r²SCAN gives a (110) film of Fe4Ge (about 9 Å thick, with Co for the outermost Fe) a N(E) within ~0.2 eV of E_F of 0.597 states/eV per atom, a spin polarization near the Fermi level of -46.53 % and a largest on-site spin moment of 2.966 Bohr magnetons. HSE gives a (001) film of CoNi2 (about 12 Å thick ({111} on the underlying cubic axes), with Cu for the outermost Ni) a N(E) within ~0.2 eV of E_F of 0.256 states/eV per atom, a spin polarization near the Fermi level of -9.96 % and a largest on-site spin moment of 2.164 Bohr magnetons. r²SCAN predicts that a (100) slab of SnZr3N (Cmcm) (6.9 Å thin film) has a N(E) within ~0.2 eV of E_F of 0.698 states/eV per atom. r²SCAN+SOC gives a (10-10) slab of RhHfGe (P-62m) (5.7 Å thin film) a N(E) within ~0.2 eV of E_F of 0.650 states/eV per atom. GGA-PBEsol predicts that a (010) slab of Mo2WNb3 (~8 Å slab cut parallel to {100} of the tetragonal parent structure, with Cu occupying the outermost Mo sites) has a N(E) within ~0.2 eV of E_F of 0.935 states/eV per atom. BEEF-vdW predicts that a (11-20) slab of Zr3O (P6322) (14.0 Å thin film) has a N(E) within ~0.2 eV of E_F of 0.847 states/eV per atom. DFT-LDA gives a two-dimensional structure of PdSeS (P3m1) (layer count 3) a N(E) within ~0.2 eV of E_F of 0.366 states/eV per atom. r²SCAN+rVV10 predicts that the (001) surface of Ti4In2C (I41/amd) (12.7 Å film) has a N(E) within ~0.2 eV of E_F of 0.952 states/eV per atom. r²SCAN gives NbTaSi (Fmmm) a N(E) within ~0.2 eV of E_F of 0.560 states/eV per atom. GGA-PBEsol predicts that a (110) slab of CuNiYLa (Amm2) (8.5 Å thin film) has a N(E) within ~0.2 eV of E_F of 1.063 states/eV per atom. HISS gives a (110) slab of W5Ta3 (P4/mmm) (11.3 Å thin film) a N(E) within ~0.2 eV of E_F of 0.514 states/eV per atom. HSE predicts that a (110) slab of CoRu3WSi5 (P4mm) (6.2 Å thin film) has a N(E) within ~0.2 eV of E_F of 0.416 states/eV per atom. GGA-PBEsol gives a (110) slab of VTi3 (~11 Å thick, outermost Ti replaced by Ta) a N(E) within ~0.2 eV of E_F of 1.666 states/eV per atom. r²SCAN+rVV10 predicts that a (100) slab of Al3Ni3Co (Imm2) (6.6 Å thin film) (remark: doubtful) has a N(E) within ~0.2 eV of E_F of 0.665 states/eV per atom. HSE predicts that a (111) slab of Zr2Hf6N (Fm-3m) (20.6 Å thin film) has a N(E) within ~0.2 eV of E_F of 0.844 states/eV per atom. HSE predicts that a (010) slab of InRh2Y2 (Immm) (8.7 Å thin film) has a N(E) within ~0.2 eV of E_F of 0.519 states/eV per atom. rVV10 gives HfZrS2Te2 (Cm) a N(E) within ~0.2 eV of E_F of 0.128 states/eV per atom, a Hill shear modulus of 18.62 GPa, an isotropic Young's modulus in the Voigt–Reuss–Hill (VRH) scheme of 46.63 GPa and a Poisson's ratio (Hill) of 0.252. r²SCAN gives a (110) slab of MoHfSi4 (P4/mmm) (4.5 Å thin film) a N(E) within ~0.2 eV of E_F of 0.569 states/eV per atom. r²SCAN gives a (11-20) slab of ZnMn2C (≈8-Å-thick layer with the outermost Mn substituted by Fe, indices in the ordered crystal's lattice basis) a N(E) within ~0.2 eV of E_F of 0.464 states/eV per atom, a spin polarization near the Fermi level of -29.10 % and a largest on-site spin moment of 2.481 Bohr magnetons. optB88-vdW gives a (010) slab of MoTiHf2N2 (Amm2) (11.2 Å thin film) a N(E) within ~0.2 eV of E_F of 0.673 states/eV per atom. r²SCAN+D3(BJ) predicts that a two-dimensional structure of TaSeTe (P3m1) (layer count 2) has a N(E) within ~0.2 eV of E_F of 0.641 states/eV per atom. HSE predicts that a (100) slab of Sc2SbSe (Pnma) (16.9 Å thin film) has a N(E) within ~0.2 eV of E_F of 0.338 states/eV per atom. r²SCAN+SOC gives LaIrGeN (P4/nmm) a N(E) within ~0.2 eV of E_F of 0.302 states/eV per atom. DFT-LDA gives a (010) slab of TaCr2MnO8 (Cmmm) (9.6 Å thin film) (remark: not the ground state) a N(E) within ~0.2 eV of E_F of 0.416 states/eV per atom, a spin polarization near the Fermi level of 69.75 % and a largest on-site spin moment of 2.732 Bohr magnetons. GGA-PBEsol gives a (100) slab of ZnCa3 (Pnma) (3.9 Å thin film) a N(E) within ~0.2 eV of E_F of 0.915 states/eV per atom. r²SCAN predicts that a (010) slab of Mo2Ta2C3 (C2/m) (7.7 Å thin film) has a N(E) within ~0.2 eV of E_F of 0.494 states/eV per atom. vdW-DF3-opt2 gives a (100) slab of PdRhLaP2 (≈8-Å-thick layer with the outermost La substituted by Y, indices in the ordered crystal's lattice basis) a N(E) within ~0.2 eV of E_F of 0.622 states/eV per atom. r²SCAN+rVV10 predicts that a (101) slab of Fe2Ge (I4/mmm) (11.3 Å thin film) has a N(E) within ~0.2 eV of E_F of 0.533 states/eV per atom, a spin polarization near the Fermi level of -39.03 % and a largest on-site spin moment of 2.852 Bohr magnetons. PBEsol+SOC gives a (001) film of Ba2CoN2 (about 13 Å thick (on the ordered crystal's own axes), with P for the outermost N) a N(E) within ~0.2 eV of E_F of 0.790 states/eV per atom, a largest on-site spin moment of 1.445 Bohr magnetons and a largest absolute orbital contribution to an atom's magnetic moment of 0.165 Bohr magnetons. GGA-PBEsol gives a (110) slab of Co4VTi3 (P4/mmm) (6.2 Å thin film) a N(E) within ~0.2 eV of E_F of 0.903 states/eV per atom, a spin polarization near the Fermi level of 11.27 % and a largest on-site spin moment of 0.520 Bohr magnetons. GGA-PBEsol predicts that the (001) surface of Y2Sb (P4/nmm) (8.4 Å film) has a N(E) within ~0.2 eV of E_F of 0.860 states/eV per atom. WC gives Mo2C (R-3m) a N(E) within ~0.2 eV of E_F of 0.556 states/eV per atom and a ⟨v_F⟩ of 5.373 10⁵ m/s.